Computed values

When C_As–V_As in zinc blende GaAs (charge +1, spin 1/2, about Cs symmetry, nucleus: As with 4 Ga at 2.44 to 2.47 Å, 2.44 Å from the atom with the most spin) is calculated with HSE (remark: this charge is never the stable one), the quadrupole coupling eQVzz/h of ⁷⁵As is 26.9 MHz, the field-gradient asymmetry η is 0.14, the net spin on the atom (in its Voronoi cell) is 0.043 electrons, the net s spin on the atom (in its PAW sphere) is 0.001 electrons, the net p spin on the atom (in its PAW sphere) is 0.018 electrons and the net d spin on the atom (in its PAW sphere) is 0.001 electrons.